AlCl3 adsorbed on α-cristobalite SiO2(101) with 2.4 OSiMe3 and 2.4 OH per nm², coverage 0.61 per nm², intact / ωB97M-V//r2SCAN+rVV10 (remark: not checked against measurements; distant slab atoms move, so it may depend on the cell's size; one of several forms of this termination; counts from the monomer, though the vapour can be largely dimers) / adsorption energy (negative if bound): -1.68 eV